{"formula": "trigonal YPt₂Al₃", "sg": "P3̄m1", "case": "point defect Va_Pt⁰, 54 atoms per supercell", "xc": "DFT (r2SCAN)", "mean outward shift of the defect site's first shell of neighbours [Å]": -0.040, "largest shift of a host atom [Å]": 0.043}
{"formula": "Al7P2As5", "sg": "I-4m2", "case": "Zn substituting for Al (site 2 of 4), 1 in 14", "xc": "BEEF-vdW", "remark": "doubtful: it includes the strain energy of another functional's geometry", "substitution energy [eV]": 1.36}
{"formula": "trigonal LaGaN₂", "sg": "P3₁21", "xc": "PET-OMAD-S (machine-learned potential)", "formation energy [eV per atom]": -0.79}
{"formula": "monoclinic CaPbSn₂TeS₃", "sg": "C2/m", "xc": "hybrid DFT (HSE06)", "remark": "doubtful: it includes the strain energy of another functional's geometry", "energy of mixing from CaPbSn2Te4 and CaPbSn2S4 in the Imma structure [meV/atom]": 80.31}
{"formula": "Zr6Mn7", "sg": "R-3m", "xc": "DFT (r2SCAN)", "volume [Å³ per atom]": 15.6}
{"formula": "rhombohedral InCoF₆", "sg": "R3̄", "case": "point defect Pb_In, substitution level 1/4", "xc": "r2SCAN+rVV10", "remark": "doubtful: the run may have ended in a false, metastable or unconverged electronic or spin state", "substitution energy [eV]": 1.49}
{"formula": "trigonal Ti₄Nb₃Pt₂(101̄0)", "sg": "P3̄m1", "case": "7.7 Å slab", "xc": "PET-OMat-S (machine-learned potential)", "surface energy [J/m²]": 2.23}
{"formula": "Na2H2Cl3F", "sg": "Pm", "xc": "PET-MAD-S 1.6+D3(BJ) (machine-learned potential)", "volume [Å³ per atom]": 18.2}
{"formula": "tetragonal Ti₅Te₄", "sg": "I4/m", "case": "point defect Cl_Te, substitution level 1/12", "xc": "DFT (r2SCAN)", "density of states within about 0.4 eV of the Fermi level [states/eV per atom]": 0.799}
{"formula": "MgZr3Rh4", "sg": "R-3m", "case": "(11-20) surface, 9.1 Å film", "xc": "SevenNet-l3i5 (machine-learned potential)", "surface energy [J/m²]": 1.15}
{"formula": "tetragonal Pd₄Ag₃(1 0 1)", "sg": "I4/mmm", "case": "8.3 Å slab", "xc": "hybrid DFT (HSE06)", "work function [eV]": 4.48}
{"formula": "cubic CuIn₂", "sg": "Fm3̄m", "xc": "r2SCAN+D3(BJ)-ATM+SOC", "density of states within about 0.4 eV of the Fermi level [states/eV per atom]": 0.312}
{"formula": "Pd2AgSb", "sg": "Fm-3m", "xc": "r2SCAN+SOC", "density of states within about 0.2 eV of the Fermi level [states/eV per atom]": 0.461, "mean Fermi velocity [10⁵ m/s]": 6.856}
{"formula": "PtNiSi", "sg": "P4/nmm", "case": "(001) surface, 12.0 Å film", "xc": "DFT (r2SCAN)", "density of states within about 0.2 eV of the Fermi level [states/eV per atom]": 0.238}
{"formula": "Cu4Tl3InTe8", "sg": "C2", "xc": "DFT (LDA)", "remark": "doubtful: it includes the strain energy of another functional's geometry", "formation energy [eV per atom]": -0.01}
{"formula": "orthorhombic Nb₂CN(1 1 0)", "sg": "Cmc2₁", "case": "8.2 Å slab", "xc": "DFT (r2SCAN)", "work function [eV]": 2.86}
{"formula": "rhombohedral Ca₂BiS", "sg": "R3̄m", "case": "point defect P_S, substitution level 1/7", "xc": "DFT (r2SCAN)", "lattice constant a [Å]": 4.076, "lattice constant c [Å]": 23.46, "mean distance from the doped site to its 6 nearest neighbours [Å]": 2.804, "change in volume per atom [%]": 1.750}
{"formula": "hexagonal Ta₄SnC₂As", "sg": "P6̄m2", "xc": "r2SCAN+SOC", "remark": "doubtful: it includes the strain energy of another functional's geometry", "formation energy [eV per atom]": -0.55}
{"formula": "VMo4", "sg": "C2/m", "case": "(100) surface, 6.3 Å film", "xc": "hybrid DFT (HSE06)", "density of states within about 0.2 eV of the Fermi level [states/eV per atom]": 0.594}
{"formula": "L12 Pt3Ag", "sg": "Pm-3m", "case": "Be substituting for Ag, 1 in 8", "xc": "DFT (r2SCAN)", "substitution energy [eV]": -0.94}
{"formula": "hexagonal LaGa₃", "sg": "P6₃/mmc", "case": "point defect Pb_Ga, substitution level 1/18", "xc": "AM05", "remark": "doubtful: it includes the strain energy of another functional's geometry", "substitution energy [eV]": 0.83}
{"formula": "orthorhombic copper cadmium tin sulfide (Cu₂CdSnS₄)", "sg": "Pmn2₁", "case": "point defect Br_S (site 1 of 3), substitution level 1/16", "xc": "hybrid DFT (HSE06)", "substitution energy [eV]": 0.79}
{"formula": "monoclinic YSc₂InN₄", "sg": "P2/m", "xc": "HSEsol", "calculated band gap [eV]": 1.78}
{"formula": "V5GaGe2", "sg": "C2/c", "case": "neutral Ge-on-V antisite (6-fold site), 32-atom cell", "xc": "HISS", "density of states within about 0.4 eV of the Fermi level [states/eV per atom]": 0.478}
{"formula": "trigonal La₂Ag₂SiSn", "sg": "P3m1", "case": "point defect Nᵢ⁰, 24-atom simulation cell, with respect to the elemental phases", "xc": "DFT (LDA)", "remark": "doubtful: it includes the strain energy of another functional's geometry", "formation energy [eV]": -1.53}
{"formula": "orthorhombic CoNi₅(1 0 0)", "sg": "Cmmm", "case": "10.4 Å slab", "xc": "DFT (r2SCAN)", "net magnetic moment [μB per atom]": 0.92}
{"formula": "orthorhombic LaZnAl", "sg": "Pnma", "case": "point defect Al_Zn⁰, 24-atom simulation cell, with respect to the elemental phases", "xc": "hybrid DFT (HSE06)", "remark": "doubtful: it includes the strain energy of another functional's geometry", "formation energy [eV]": 0.01}
{"formula": "rhombohedral Ga₂Al₃P₅(112̄0)", "sg": "R3m", "case": "3.9 Å slab", "xc": "PET-OMAD-S (machine-learned potential)", "surface energy [J/m²]": 0.80}
{"formula": "monoclinic HfZr₃S₆(0 1 0)", "sg": "C2/m", "case": "5.3 Å slab", "xc": "hybrid DFT (HSE06)", "calculated band gap [eV]": 0.00}
{"formula": "ZrRhAl5", "sg": "P4/mmm", "case": "Zn substituting for Al (12-fold site), 10% Zn", "xc": "DFT (r2SCAN)", "lattice constant a [Å]": 4.170, "lattice constant c [Å]": 6.733, "mean distance from the doped site to its 12 nearest neighbours [Å]": 2.901, "change in volume per atom [%]": -0.675}
{"formula": "orthorhombic Ba₂Se₃(0 1 0)", "sg": "Cmc2₁", "case": "4.4 Å slab", "xc": "HSE12", "ionization potential [eV]": 5.50}
{"formula": "orthorhombic Sc₅Co₂Ag", "sg": "Fmmm", "case": "point defect Pd_Ag, substitution level 1/4", "xc": "DFT (PBEsol)", "density of states within about 0.4 eV of the Fermi level [states/eV per atom]": 1.001}